Simulation summary

Formula, Symmetry, System, Method, Calculated bandgap [eV], experiment
MgGeSb2, I-42d, at 1.5 GPa, HSE06, 1.1, -
gallium oxide Ga2O3, Ia-3, -, r2SCAN, 3.3, Ga2O3 (phase not stated): band gap = 4.8 eV (native surface oxide on Ga)
strontium lead selenide Sr2PbSe3, P-3m1, -, HSE06, 2.4, -
CdZn5S4Se2, P3m1, -, LDA, 1.2, -
ScAgS2, R-3m, -, HISS+SOC, 2.9, -
Mg3Zr2TiPd6 intermetallic, Immm, -, HSE06, 0.0, -
CaN2Cl2, C2/m, +2.4% biaxial strain in the (001) plane, r2SCAN+rVV10, 6.0, -
InS6Sb2Sc, R3m, -3% biaxial strain in the (0001) plane, HSE06, 0.8, -
AlGa2N2P, Imm2, -, B1WC, 1.1, -
Ta2CTe2, R-3m, on the lattice of Ta2CSe2, LDA, 0.0, -
As2GaIn2Sb, P-3m1, +2.25% shear strain between [0001] and [1-100], HSE06, 0.0, -
sodium yttrium indium iodide Na2YInI6, R3, -, PBEsol, 2.3, -